Computed values

Li2MnCoAs2(0 0 1) surface (space group P-4m2), film 6.2 angstroms in thickness / PBE (remark: doubtful) / electronic DOS in a window of about ±0.2 eV centered on the Fermi energy: 0.543 states/eV per atom / spin polarization P close to the Fermi level: -6.75 % / maximum site-projected spin moment: 2.450 μB
Mo2Re (space group Fmmm) / PET-OMAD-S (machine-learned potential) / enthalpy of formation: 0.06 eV/atom